Simulation summary

chalcopyrite CdGeP2 (I-42d) (+1.5% uniaxial strain along [100]) was studied in PET-MAD-S 1.6+D3(BJ) (machine-learned potential), where its strain energy equals 0.977 meV atom⁻¹ and its σ_uniaxial (tensile > 0) equals 0.985 GPa.